Computed values

* hexagonal Zr3WOs3Si2 (P-62m): r2SCAN meta-GGA total magnetic moment per atom 0.0 Bohr magnetons per atom
* monoclinic TiTcO4 (P2/c): r2SCAN+U total magnetic moment per atom 0.0 Bohr magnetons per atom
* rhombohedral NiAlAsSe (R-3m): r2SCAN+rVV10 total magnetic moment per atom 0.0 Bohr magnetons per atom
* trigonal Bi3GaTe6 (P3m1): r2SCAN+rVV10 total magnetic moment per atom 0.0 Bohr magnetons per atom
* triclinic Mg4Co8Si16O39ClF9 (P1): r2SCAN+U+rVV10 (remark: the magnetic order is undecided) total magnetic moment per atom 0.3 Bohr magnetons per atom
* Ca4Be2As2S3 (P-3m1): r2SCAN+rVV10 total magnetic moment per atom 0.0 Bohr magnetons per atom
* monoclinic SiTeO5 (P21): r2SCAN+rVV10 total magnetic moment per atom 0.0 Bohr magnetons per atom
* NiAlSb (P-3m1): r2SCAN+rVV10 total magnetic moment per atom 0.0 Bohr magnetons per atom